Within PET-OMAD-S (machine-learned potential), a neutral P-site vacancy (site 1 of 2) in Ga6N3P2As (#6) (24-atom supercell, elemental reference states) is found to have an energy of formation of 1.98 eV.
Within DFT-HSE06, a neutral Y-on-Ir antisite in Y2IrIn (#123) (32-atom supercell, elemental reference states) (remark: doubtful: it includes the strain energy of another functional's geometry) is found to have an energy of formation of 2.78 eV.
A neutral Al-on-Ti antisite in TiFe3Al2 (#123) (24-atom supercell, elemental reference states) was studied in DFT-HSE06 (remark: doubtful: it includes the strain energy of another functional's geometry), where its energy of formation equals 0.39 eV.
A neutral Cu vacancy in NbRhCu4 (F-43m) (24-atom cell, from the pure elements) was studied in PET-OMAD-S (machine-learned potential), where its energy of formation equals 0.92 eV.
Within DFT-r2SCAN, a neutral Ge-on-Si antisite (site 2 of 7) in GeSi13 (C2) (56-atom cell, Ge-rich) (remark: doubtful: it includes the strain energy of another functional's geometry) is found to have an energy of formation of 0.07 eV.
Within DFT-PBEsol, a neutral P-site vacancy (site 2 of 4) in Cu4GaP10 (#160) (30-atom supercell, elemental reference states) is found to have an energy of formation of 1.41 eV.
Within DFT-r2SCAN, a neutral native Mn interstitial in FrMnBr3 (#194) (30-atom supercell, elemental reference states) (remark: not the ground state) is found to have an energy of formation of 3.39 eV.
A neutral Pd-site vacancy (site 2 of 2) in CaYPd6 (#187) (24-atom supercell, elemental reference states) was studied in DFT-r2SCAN, where its energy of formation equals 1.09 eV.
Within DFT-r2SCAN, a neutral Na-site vacancy (6-fold site) in Na2CaP2O7 (disodium calcium diphosphate) (#2) (48-atom supercell, elemental reference states) (remark: doubtful: it includes the strain energy of another functional's geometry) is found to have an energy of formation of 5.47 eV.
Within r2SCAN+rVV10, a neutral Zr-site vacancy in ScZr2InN (#123) (30-atom supercell, elemental reference states) is found to have an energy of formation of 1.43 eV.
A neutral F-site vacancy (site 1 of 2) in RbH4VO2F4 (#15) (24-atom supercell, elemental reference states) was studied in r2SCAN+D3(BJ), where its energy of formation equals 5.48 eV.
Within r2SCAN+rVV10, a neutral Ba-site vacancy (site 2 of 2) in Ba3MgFe2O9 (#164) (30-atom supercell, elemental reference states) is found to have an energy of formation of 9.90 eV.
A neutral Ge vacancy in Ba4Ga3Ge (Pmm2) (32-atom cell, from the pure elements) was studied in DFT-HSE06 (remark: doubtful: it includes the strain energy of another functional's geometry), where its energy of formation equals 1.83 eV.
Within optB86b-vdW, neutral interstitial Li in CsNaPb2Br6 (#146) (30-atom supercell, elemental reference states) (remark: doubtful: it includes the strain energy of another functional's geometry) is found to have an energy of formation of -0.56 eV.
Within DFT-PBEsol, a neutral In-on-As antisite in In2AsBi (#115) (32-atom supercell, elemental reference states) is found to have an energy of formation of 1.08 eV.
A neutral native C interstitial in Ti2CGe (#166) (28-atom supercell, elemental reference states) was studied in MS2 (remark: doubtful: it includes the strain energy of another functional's geometry), where its energy of formation equals 1.64 eV.
Within r2SCAN+SOC, a neutral Hf-site vacancy (site 2 of 3) in Hf5In3 (#65) (32-atom cell, In-rich growth conditions) (remark: doubtful: it includes the strain energy of another functional's geometry) is found to have an energy of formation of 1.58 eV.
Within SevenNet-l3i5 (machine-learned potential), a neutral Si-on-Ge antisite (site 2 of 5) in SiGe5N8 (#6) (28-atom supercell, elemental reference states) is found to have an energy of formation of -2.35 eV.
Within DFT-r2SCAN, a neutral Ni-on-Mg antisite in C15b MgPrNi4 (24-atom supercell, elemental reference states) (remark: doubtful) is found to have an energy of formation of 0.65 eV.
Within PET-MAD-S 1.6 (machine-learned potential), a neutral Hg-site vacancy (site 3 of 3) in CdHg3ZnS5 (#8) (30-atom supercell, elemental reference states) is found to have an energy of formation of 2.49 eV.
Within vdW-DF-cx, a neutral Ga vacancy (site 1 of 5) in InGa5AlAs7 (R3m) (42-atom cell, from the pure elements) (remark: doubtful: it includes the strain energy of another functional's geometry) is found to have an energy of formation of 3.19 eV.
A neutral Ca-site vacancy in Ca4Mg (#87) (25-atom cell, Ca-rich growth conditions) was studied in SG4 (remark: doubtful: it includes the strain energy of another functional's geometry), where its energy of formation equals 1.15 eV.
Within DFT-r2SCAN, a neutral Ni vacancy (next to 8 Cu and 4 Ni) in Ni3Cu4 (I4/mmm) (35-atom cell, Ni-rich) is found to have an energy of formation of 1.08 eV.
A neutral Pt-site vacancy (4-fold site) in Ca2Pt3CuAl4 (#115) (30-atom supercell, elemental reference states) was studied in DFT-r2SCAN, where its energy of formation equals 2.45 eV.
A neutral Sc-site vacancy (5-fold site) in Sc10As3Se3 (#157) (48-atom supercell, elemental reference states) was studied in SCAN+rVV10 (remark: doubtful: it includes the strain energy of another functional's geometry), where its energy of formation equals 1.37 eV.
Neutral interstitial H in MnNiCl6 (#162) (24-atom supercell, elemental reference states) was studied in rVV10, where its energy of formation equals -0.08 eV.
A neutral Ti-site vacancy (site 1 of 2) in ZrTi4Se10 (#164) (45-atom supercell, elemental reference states) was studied in DFT-r2SCAN (remark: doubtful: it includes the strain energy of another functional's geometry), where its energy of formation equals 6.65 eV.
Within DFT-r2SCAN, a neutral Rh-site vacancy (5-fold site) in Sr2Rh3PtGa4 (#115) (30-atom supercell, elemental reference states) is found to have an energy of formation of 1.59 eV.
A neutral Se interstitial in Ba2ZnSe3 (Pnma) (48-atom cell, from the pure elements) was studied in r2SCAN+SOC (remark: doubtful: it includes the strain energy of another functional's geometry), where its energy of formation equals 1.45 eV.
Within DFT-PBEsol, a neutral Si vacancy (site 4 of 5) in Ru8GeSi7 (P4/mmm) (32-atom cell, from the pure elements) is found to have an energy of formation of 1.90 eV.
A neutral Cd-on-Zn antisite (site 3 of 3) in Cd5Zn3Se8 (P3m1) (48-atom cell, from the pure elements) was studied in DFT-PBEsol, where its energy of formation equals 0.05 eV.
A neutral Pb-on-Ge antisite (site 2 of 3) in PbGe4O9 (C2) (28-atom cell, from the pure elements) was studied in DFT-PBEsol, where its energy of formation equals 3.32 eV.